{"compound": "Mn2Gd", "space_group": "F-43m, #216", "method": "PBEsol", "remark": "not the ground state", "net moment [μB per atom]": 0.77, "experiment": "Mn2Gd (C15, Fd-3m): saturation moment per atom = 0.967 μB (4.2 K, extrapolated to infinite field, magnetization)"}